Calculated properties

interstitial chlorine in amorphous indium gallium zinc oxide (In:Ga:Zn = 3:1:1), where at net charge -1 it sits as a chloride ion forming a 2.47 Å Cl–Ga bond plus 2.68 Å and 2.92 Å Cl–In bonds, electron chemical potential at the CBM, referred to (1/2)Cl2 by DD-PBE0 (remark: a learned potential made the glass; not checked against measurements; one site in one model) => energy of formation for charge state -1 -0.22 eV
Ta2AlC (space group No. 194), nitrogen interstitial defect, energetically preferred site, N with 3 Al and 2 Ta neighbors by r²SCAN (remark: rough, from a coarse k-mesh) => defect relaxation volume 2.2 Å3
acid dissociation [Hg(C5H7O2)(H2O)3]⁺(aq) ⇌ [Hg(C5H7O2)(OH)(H2O)](aq) + H2O + H⁺(aq), ligand, in any protonation state: acetylacetonate by r2SCAN-D4/SMD//B3LYP-D4 with 12 explicit outer waters (remark: the same calculation in ωB97M-V/SMD missed its lab check; the method's mean absolute error on like measurements is 2.6 log units) => negative base-10 logarithm of the acid dissociation constant at 25 °C 2.2
hexagonal GeO2, substitutional niobium impurity at the germanium site by DD-RSH-CAM (remark: this method missed its lab check on levels) => zero-phonon line energy E_ZPL for capture of a hole by the defect with charge 0 6.55 eV, Franck-Condon shift d_FC for capture of a hole by a center of charge 0 1.38 eV, mean energy of the phonons coupled to hole capture by a centre of charge 0 92 meV, lower limit on the Huang–Rhys factor for hole capture by a center of charge 0 15.1, classical hole capture barrier (q = 0) 4.83 eV, vertical emission energy for radiative hole capture by the 0 state 5.17 eV
In-Ga-Zn oxide (amorphous, 5:1:6 metal atomic ratio), O atom (bonded to 1 In and 2 Zn; to 1 In and 3 Zn without the defect; 2.69 Å from the defect) at an O vacancy holding one H (charge +1; as H on metal; the missing O was bonded to 2 In and 1 Ga; nearest metals Ga at 1.8 Å, In at 2.5 Å, In at 2.5 Å, Zn at 3.2 Å and In at 3.6 Å) by r²SCAN (remark: such values missed their lab check; a learned potential made the glass) => NQCC C_Q for ¹⁷O 4.55 MHz, asymmetry η_Q of the quadrupole coupling tensor 0.88
a-InGaZnO4 (cooling rate 3 K/ps), O atom (bonded to 2 Ga and 1 Zn; to 2 Ga and 2 Zn without the defect; 2.65 Å from the defect) at an O vacancy with one H 2.1 Å away (charge -1; as H on metal; the missing O was bonded to 2 In, 1 Ga and 1 Zn; the metals nearest to the vacant site are In at 1.3 Å, In at 2.1 Å, Ga at 2.3 Å, Zn at 2.7 Å and Ga at 3.4 Å) by LAK on r2SCAN geometries (remark: such values missed their lab check; a learned potential made the glass; metals trap two of the electrons, and in HSE06 such forms are almost never as stable as charge +1) => NQCC C_Q for ¹⁷O 4.48 MHz
reaction EtCpH* → (EtCp)* + H* on Al/Ru-terminated RuAl(110), EtCpH: 1-ethylcyclopentadiene by rev-vdW-DF2 => C–H distance in the transition state, breaking bond 1.47 angstrom, modulus of the imaginary harmonic frequency of the transition structure on a rigid slab 706 cm-1, net Bader charge of the adsorbate at the transition state -0.80 e, ΔZPE‡ (forward) -0.14 eV
the gas-phase oxygen transfer RhH(PF3)3 + N2O → RhH(O)(PF3)3 + N2 by ωB97X-D3(BJ) => singlet TS entropy relative to isolated reactants (T = 298 K, p = 1 bar) -130.1 J/(mol K), ΔE_ZPE (singlet TS minus separated reactants) -8.0 kJ/mol
OH adsorbed on monolayer MoSe2 (freestanding), coverage 0.66 per nm², reacted: split into O (on Mo) and SeH (with Se from the surface, unbound), 1 O-H bond opened by RPBE-D3//r2SCAN+rVV10 (remark: not checked against measurements; other products may be lower) => adsorption energy of the reacted state relative to the gas-phase molecule (negative if exothermic) -0.80 eV
hydroxylated α-Al2O3(0001), with 15.3 bridging OH per nm², band of the Al-O stretch of OH bonded to two Al and Hf (mixed with the Hf-O stretch of OH bonded to Hf; one mode per cell) at the reacting site after the step O-HfCl3* + H2O → O-HfCl2(OH)* + HCl (earlier: HfCl4 binds at O-H and loses Cl as HCl), 1.4 nm² cell by r2SCAN+rVV10 (remark: the product may have lower forms) => avg. bond length (stretching bonds) 1.857 angstrom, longitudinal interatomic force constant (Cartesian IFC) of the bond 7.4 eV/Å²
TiSi (space group No. 62), nickel diffusion via vacancies, substituting for Si, with an Si vacancy partner, cell setting b < c < a by RPBE on r2SCAN geometries (remark: not checked against measurements) => solute–vacancy binding energy (positive = attractive) 0.08 eV
O migration along a Σ3 [1-10](111) symmetric tilt boundary of bcc-Mo by r²SCAN (remark: this method missed its lab check) => E(substitutional O) − E(most stable O state there) 0.87 eV, relative energy of interstitial O, referenced to the most stable O state there 0.00 eV